Calculated properties

The (110) surface of Zr3AuC (space group Cmcm) (12.9 Å film) was studied in HSE, where its E_vac − E_F equals 3.07 eV. Within r²SCAN, the (101) surface of CaCu4Zn2 (space group I4/mmm) (7.8 Å film) is found to have an E_vac − E_F of 4.40 eV. a (110)-oriented PtCuSb surface (space group F-43m, #216) (12.9 Å film) was studied in HSEsol, where its E_vac − E_F equals 4.90 eV. A slab model of the (110) surface of GaCuLaCa (about 10 Å thick, with Sr for the outermost Ca) was studied in GGA-PBEsol, where its E_vac − E_F equals 2.79 eV. Within r²SCAN, the (0001) surface of Ti6Sn2O (space group P-3m1) (14.2 Å film) is found to have an E_vac − E_F of 4.35 eV. Within BEEF-vdW, a (010)-oriented Nb2TaHf3C6 surface (space group C2/m, #12) (14.4 Å film) is found to have an E_vac − E_F of 3.86 eV. The (110) surface of Pd5Sn (space group Cmme) (4.5 Å film) was studied in GGA-PBEsol, where its E_vac − E_F equals 5.12 eV. Within optB88-vdW, a (110)-oriented CuRh4Hf5 surface (space group P4/mmm, #123) (9.2 Å film) is found to have an E_vac − E_F of 4.33 eV. Within GGA-PBEsol, the (11-20) surface of Mg2CoSn (space group P63/mmc) (8.8 Å film) is found to have an E_vac − E_F of 4.19 eV. a (11-20)-oriented RhLaSr2 surface (space group R3m, #160) (4.1 Å film) was studied in HSE (remark: doubtful: the cells may differ in a second way, such as a distortion that only some of them made, so their differences needn't come from the stated change), where its E_vac − E_F equals 2.31 eV. Within MS-B86bl, a (0001) film of Ru4Co (about 11 Å thick ({111} on the underlying cubic axes), with Ir for the outermost Ru) is found to have an E_vac − E_F of 5.26 eV. Within r2SCAN+SOC, the (11-20) facet of platinum monoboride (PtB) (space group P-3m1, #164) (7.7 Å film) is found to have an E_vac − E_F of 5.23 eV. a (10-10)-oriented Sn2PdCo surface (space group P-3m1, #164) (13.6 Å film) was studied in GGA-PBEsol, where its E_vac − E_F equals 4.27 eV. Within r²SCAN, a (11-20)-oriented In3AgLa2 surface (space group P3m1, #156) (7.3 Å film) is found to have an E_vac − E_F of 3.63 eV. Within GGA-PBEsol, a (0001)-oriented Co3V surface (space group R-3m, #166) (19.9 Å film) (remark: doubtful) is found to have an E_vac − E_F of 5.14 eV. Within r²SCAN, the (010) surface of AuAg5Zn6 (space group Cmmm) (19.7 Å film) (remark: doubtful: the k-mesh, or the interpolation on it, may be too coarse) is found to have an E_vac − E_F of 4.63 eV. Within r²SCAN, a (110)-oriented inverse Heusler CoMn2Sb surface (4.2 Å film) is found to have an E_vac − E_F of 4.16 eV. Within rVV10, a 2D sheet of Nb2Te (space group P4/nmm, #129) (1 layer) is found to have an E_vac − E_F of 3.97 eV. Within r2SCAN+SOC, the (100) surface of ScTi2PtN (space group I4/mcm) (11.4 Å film) is found to have an E_vac − E_F of 3.07 eV. Within optPBE-vdW, a (10-10)-oriented Ga2Pd4ScMg surface (space group R-3m, #166) (6.4 Å film) is found to have an E_vac − E_F of 4.03 eV. Within HSE, the (101) surface of Ru3ZnSi2 (space group P4/mmm) (11.1 Å film) is found to have an E_vac − E_F of 4.42 eV. Within HSE12, the (101) surface of Sc3Ir2Zn (space group P4/mmm) (6.1 Å film) is found to have an E_vac − E_F of 3.50 eV. Within GGA-PBEsol, a slab model of the (100) surface of ordered Ca3Ga0.5Al0.5 (about 13 Å thick ({110} on the underlying tetragonal axes), with Zn for the outermost Al) is found to have an E_vac − E_F of 2.91 eV. Within GGA-PBEsol, the (001) surface of V3Zn2N (space group P4132) (9.7 Å film) is found to have an E_vac − E_F of 4.10 eV. Within r²SCAN, a (100)-oriented FeCaPN surface (space group P4/nmm, #129) (5.4 Å film) is found to have an E_vac − E_F of 3.55 eV. The (110) surface of Ru5GeSi4 (space group P4/mmm) (8.3 Å film) was studied in N12, where its E_vac − E_F equals 4.61 eV. Within r²SCAN, the (311) surface of L12 MnNi3 (space group Pm-3m) (6.3 Å film) is found to have an E_vac − E_F of 4.29 eV. a (110)-oriented In2Ag3Au8 surface (space group Cmmm, #65) (21.0 Å film) was studied in TM, where its E_vac − E_F equals 4.57 eV. Within BEEF-vdW, a (001)-oriented NiInO3 surface (space group Pnma, #62) (10.2 Å film) is found to have an E_vac − E_F of 6.03 eV. a (100)-oriented AlPt2CaGe surface (space group P4/nmm, #129) (4.1 Å film) was studied in HSE (remark: doubtful), where its E_vac − E_F equals 3.62 eV. Within r²SCAN, the (100) facet of molybdenum diarsenide (MoAs2) (space group Cmc2_1, #36) (9.7 Å film) is found to have an E_vac − E_F of 4.16 eV. A neutral Hg-on-I antisite in a sheet of HgGaTeI (36-atom cell) was studied in HSE (remark: doubtful), where its E_vac − E_F equals 3.78 eV.